DFT results

We ran TASK on the (100) surface of BaMg2As2 (I4/mmm) (4.3 Å film) and found that its valence band maximum below the vacuum level is 3.58 eV.
We ran LDA on the (11-20) facet of Mg2Cd2S3Te (P3m1) (8.4 Å thick film) and found that its valence band maximum below the vacuum level is 5.71 eV.
We ran HSE06+D3(BJ) on a 2D form of AsP3 (Pm) (2-layer slab) (remark: doubtful) and found that its valence band maximum below the vacuum level is 5.75 eV.
When the (001) facet of AgPbAsS3 (P21/c) (10.9 Å thick film) is calculated with r2SCAN, the valence band maximum below the vacuum level is 5.62 eV.
We ran HSE06 on the (010) facet of Li5NBr2 (Immm) (12.0 Å thick film) and found that its valence band maximum below the vacuum level is 3.72 eV.
When the (100) surface of CdHg2Zn2Te5 (I-4m2) (4.5 Å film) is calculated with r2SCAN, the valence band maximum below the vacuum level is 5.27 eV.
We ran PBEsol on the (100) facet of strontium zinc tungstate (I4/m) (8.3 Å thick film) and found that its valence band maximum below the vacuum level is 5.54 eV.
When the (11-20) facet of Pb3SnO6 (R-3) (11.9 Å thick film) is calculated with HSEsol, the valence band maximum below the vacuum level is 5.83 eV.
When the (11-20) facet of Sn2Ge3Se2Te3 (R3m) (6.3 Å thick film) is calculated with r2SCAN, the valence band maximum below the vacuum level is 5.05 eV.
When the (101) facet of Cu2ZnI4 (I-42m) (5.3 Å thick film) is calculated with r2SCAN, the valence band maximum below the vacuum level is 5.46 eV.
We ran PBEsol on the (010) facet of double perovskite LiLa2SbO6 (11.5 Å thick film) and found that its valence band maximum below the vacuum level is 5.78 eV.
We ran r2SCAN on the (11-20) facet of Li4ZnN2 (R-3m) (5.4 Å thick film) and found that its valence band maximum below the vacuum level is 3.94 eV.
We ran PBEsol+U+SOC on the (100) facet of Li3UO4 (I4/mmm) (6.7 Å thick film) (remark: doubtful: the result may owe much to the strain of another method's geometry) and found that its valence band maximum below the vacuum level is 3.11 eV.
We ran r2SCAN+rVV10 on the (010) facet of BiIn3Se6 (P21/m) (8.3 Å thick film) and found that its valence band maximum below the vacuum level is 6.06 eV.
We ran HISS+SOC on the (010) facet of In2Ga3P2Sb3 (Cm) (6.4 Å thick film) and found that its valence band maximum below the vacuum level is 5.44 eV.
When the (100) facet of Cd5SSe4 (I-4) (19.1 Å thick film) is calculated with vdW-DF2, the valence band maximum below the vacuum level is 5.69 eV.
When the (10-10) facet of CmCl3 (P63/m) (6.4 Å thick film) is calculated with PBEsol, the valence band maximum below the vacuum level is 7.43 eV.
We ran HISS on the (010) facet of Cs2WO2F4 (C2/m) (9.2 Å thick film) and found that its valence band maximum below the vacuum level is 7.65 eV.
We ran PBEsol on a 2D form of Hf3S3Se2Te and found that its valence band maximum below the vacuum level is 5.30 eV.
We ran PBEsol on the (100) facet of rhodium(III) oxide(II) (10.8 Å thick film) and found that its valence band maximum below the vacuum level is 4.67 eV.
We ran r2SCAN on the (110) facet of In2SnS (I-42d) (4.4 Å thick film) and found that its valence band maximum below the vacuum level is 4.94 eV.
When the (11-20) facet of Ba2H3I (P-3m1) (6.7 Å thick film) is calculated with LDA, the valence band maximum below the vacuum level is 3.78 eV.
When neutral v_Se (next to 1 In and 2 Sb) in a sheet of InSbSe3 (20-atom host supercell) is calculated with HSEsol, the valence band maximum below the vacuum level is 5.09 eV.
When the (010) facet of In3Ga2As3Sb2 (Imm2) (8.7 Å thick film) is calculated with BEEF-vdW, the valence band maximum below the vacuum level is 4.67 eV.
When the (010) facet of CsTlCu2Cl4 (I222) (4.0 Å thick film) is calculated with LDA, the valence band maximum below the vacuum level is 5.62 eV.
We ran HISS+SOC on the (100) surface of Ba2SrB2O6 (C2/m) (8.5 Å film) and found that its valence band maximum below the vacuum level is 5.52 eV.
We ran HSE06 on the (010) facet of Pb2HgS2I2 (C2/m) (11.1 Å thick film) and found that its valence band maximum below the vacuum level is 6.31 eV.
We ran r2SCAN on the (010) surface of Cs2SrSn2Se4 (C2/m) (4.2 Å film) (remark: doubtful: the cells may differ in a second way, such as a distortion that only some of them made, so their differences needn't come from the stated change) and found that its valence band maximum below the vacuum level is 4.37 eV.
When the (010) surface of MgHg2S3 (Imm2) (18.4 Å film) is calculated with PBEsol, the valence band maximum below the vacuum level is 6.05 eV.
We ran HSE06 on the (11-20) facet of Mg2CdZn2Se5 (R3m) (4.1 Å thick film) and found that its valence band maximum below the vacuum level is 6.37 eV.
When Cl substituting for Se in a sheet of Mg2SeI2 (1 in 9) is calculated with HISS, the valence band maximum below the vacuum level is 3.06 eV.
We ran HSE06 on the (100) facet of CdHgSSe (Pmn21) (4.2 Å thick film) and found that its valence band maximum below the vacuum level is 6.32 eV.